Computed values

DD-RSH-CAM predicts that a neutral O_i center in YSc2InN4 (space group Cmmm) (32-atom supercell) has a calculated widest gap near the Fermi level of 2.249 eV and a calculated gap between filled and empty levels of 2.249 eV.
r²SCAN gives Pb4CdS5 (space group I4) a lattice constant a of 9.260 Å and a lattice constant c of 5.973 Å.
TM predicts that LaRhGeO (space group P4/nmm) has a calculated band gap of 0.00 eV.
PBEsol gives KSmPdO3 (space group C2/m) a largest spin moment on one atom of 5.035 μB.
LDA gives the (010) surface plane of InGaAl3Sb5 (space group Imm2) (t_film = 8.8 Å) an ionization energy of 4.86 eV.
PBEsol predicts that a neutral Ga_Al center (site 1 of 2) in InGa4Al2N7 (space group Cm) (42-atom supercell, referenced to the pure elements) (remark: doubtful: it relaxed to a cell whose proportions differ from the given one's by over 8%) has a formation energy of 1.67 eV.
AM05 gives the (11-20) surface plane of AuCrTe2 (space group R-3m) (t_film = 7.9 Å) a work function of 4.83 eV.
PET-OMat-S (machine-learned potential) predicts that a Cu_Mg center (site 2 of 2) in Mg2CdZn3Te6 (space group P1) (1-in-4 replacement) has a substitution energy of 1.81 eV.
HISS predicts that the (100) surface plane of KNaGdTaO5 (space group P4/nmm) (t_film = 11.3 Å) (remark: doubtful: it includes the strain energy of another functional's geometry) has a surface energy of 0.78 J/m2.
WC predicts that a Se_O center (site 3 of 3) in CaNb3O6 (space group Immm) (1-in-24 replacement) (remark: doubtful: it includes the strain energy of another functional's geometry) has a substitution energy of 5.11 eV.
SevenNet-l3i5 (machine-learned potential) predicts that a Ge_Si center (next to 3 Co and 1 Ni) in Hf2CoNiSi2 (space group R3m) (1-in-8 replacement) has a substitution energy of 0.38 eV.
LDA predicts that the (0001) surface plane of PtAu2 (space group P-3m1) (t_film = 14.1 Å) has a calculated band gap of 0.00 eV.
BEEF-vdW gives Mg6Y6PdPtAg2Al2 (space group P-6) a density of states within about 0.4 eV of the Fermi level of 0.729 states/eV per atom and an energy of mixing from Mg3Y3PtAgAl and Mg3Y3PdAgAl in the P-6 structure of -0.438 meV/atom.
mBEEF predicts that Fe3As (space group P63/mmc) has a density of states within about 0.2 eV of the Fermi level of 0.507 states/eV per atom, a spin polarisation near the Fermi level of -10.50 % and a largest spin moment on one atom of 2.550 μB.
PBEsol predicts that RbCrF6 (space group R-3) has a formation energy of -2.51 eV/atom.
HSEsol+SOC predicts that the (100) surface of Sr2BeP2 (space group Cmc21) (3.9 Å film) has a calculated smallest direct gap of 2.142 eV.
PBEsol predicts that Zn substituting for Al in GaAl2P2Sb (space group I-4m2) (1 in 10) (remark: doubtful) has a net spin moment of the cell of 0.252 μB and a largest spin moment on one atom of 0.031 μB.
HSE06 predicts that an As_P center in InB4N4P (space group R3m) (25% As-doped) has a density of states within about 0.4 eV of the Fermi level of 0.106 states/eV per atom.
r²SCAN predicts that Cu6Zn5Al (space group Cmmm) has a lattice constant a of 4.104 Å, a lattice constant b of 12.32 Å, a lattice constant c of 5.933 Å, a density of 8.138 g/cm³, a mean distance to the nearest neighbour of 2.531 Å and a shortest distance between two atoms of 2.529 Å.
HISS predicts that the (110) surface plane of Pt5Au (space group P4/mmm) (t_film = 5.9 Å) (remark: doubtful: it includes the strain energy of another functional's geometry) has a surface energy of 1.93 J/m2.
HSE06 gives a Bi_Ge center (site 2 of 3) in Ge3Sb2SeTe5 (space group P1) (1-in-9 replacement) a density of states within about 0.4 eV of the Fermi level of 0.309 states/eV per atom.
PBEsol predicts that the (10-10) surface plane of Sc2HfB6 (space group P6/mmm) (t_film = 18.8 Å) has a density of states within about 0.2 eV of the Fermi level of 0.286 states/eV per atom.
r²SCAN gives a neutral V_Sn center in Pd2AuSn (space group P4/mmm) (32-atom supercell) a mean outward shift of the defect site's first shell of neighbours of -0.017 Å and a largest shift of a host atom of 0.141 Å.
PBEsol predicts that a Si_P center in GaAl2PSb2 (space group Cm) (1-in-6 replacement) has a substitution energy of 1.65 eV.